Simulation summary

crystal; symmetry; method; result
SnBi2K2S6; C2/m; r2SCAN+rVV10; "field gradient Vzz (K) -1.70 ×10²¹ V/m²; field gradient's asymmetry (K) 0.41; quadrupole coupling size (K) 2.48 MHz; highest NQR line (K) 1.27 MHz; field gradient Vzz (Bi) 4.98 ×10²¹ V/m²; field gradient's asymmetry (Bi) 0.64"
TiMn3La4O12; P-1; r2SCAN+U; "field gradient Vzz (Ti) 2.01 ×10²¹ V/m²; field gradient's asymmetry (Ti) 0.45; quadrupole coupling size (Ti) 12.0 MHz; highest NQR line (Ti) 2.51 MHz"
C17H14NOP; P-1; r2SCAN+rVV10; "field gradient Vzz (P) -13.1 ×10²¹ V/m²; field gradient's asymmetry (P) 0.16; field gradient Vzz (O) -12.5 ×10²¹ V/m²; field gradient's asymmetry (O) 0.79; quadrupole coupling size (O) 7.71 MHz; highest NQR line (O) 2.11 MHz"
CuAg2KTe2; C2/m; r2SCAN+rVV10; "field gradient Vzz (K) -0.48 ×10²¹ V/m²; field gradient's asymmetry (K) 0.66; quadrupole coupling size (K) 0.704 MHz; highest NQR line (K) 0.377 MHz; field gradient Vzz (Cu) 2.88 ×10²¹ V/m²; field gradient's asymmetry (Cu) 0.72"
NaRb7Si8; Pa-3; r2SCAN meta-GGA; "field gradient Vzz (Na) -2.28 ×10²¹ V/m²; field gradient's asymmetry (Na) 0.00; quadrupole coupling size (Na) 5.73 MHz; highest NQR line (Na) 2.86 MHz"
Ag2ZrMg; P4/mmm; r2SCAN meta-GGA; "field gradient Vzz (Mg) 0.13 ×10²¹ V/m²; field gradient's asymmetry (Mg) 0.00; quadrupole coupling size (Mg) 0.611 MHz; highest NQR line (Mg) 0.183 MHz; field gradient Vzz (Zr) 1.87 ×10²¹ V/m²; field gradient's asymmetry (Zr) 0.03"
PaTlCl5; C2/c; r2SCAN+rVV10; "field gradient Vzz (Tl) -6.30 ×10²¹ V/m²; field gradient's asymmetry (Tl) 0.48"
NbVO4; P21/c; r2SCAN+U; "field gradient Vzz (Nb) 7.64 ×10²¹ V/m²; field gradient's asymmetry (Nb) 0.54; quadrupole coupling size (Nb) 59.1 MHz; highest NQR line (Nb) 9.61 MHz; field gradient Vzz (V) -7.24 ×10²¹ V/m²; field gradient's asymmetry (V) 0.61"